DFT results

| crystal | functional | valence offset (film less substrate) [eV] | conduction offset (film less substrate) [eV] |
|---|---|---|---|
| F-43m InSb(110) on Fm-3m SrSe(100) | r2SCAN+rVV10 with HSE06 band edges | 1.43 | -1.42 |